Computed values

At the HSE06 hybrid DFT level, HfZrIr2W2 (space group Imm2) (remark: doubtful: the cell and its end members may not have kept one structure) shows an energy of mixing from HfZrW4 and HfZrIr4 in the F-43m structure of -80.07 meV/atom.